We ran HSE06 hybrid DFT on LiInSi2O6 pyroxene(0 0 1) (7.6 Å thick) and found that its electron affinity is 3.80 eV.
When ordered Ge0.4Si0.6(0 0 1) (C2/c, No. 15) (slab thickness 6.2 Å, H-passivated) is calculated with HSE06 hybrid DFT, the electron affinity is 2.79 eV.
When SrSnS2(0 1 0) (P21/m, No. 11) (6.2 Å thick) is calculated with HSE06 hybrid DFT, the electron affinity is 3.59 eV.
We ran PBEsol+D3(BJ) on an ultrathin sheet of Ag2TeI6 (P-31m, No. 162) (1L nanosheet) and found that its electron affinity is 4.24 eV.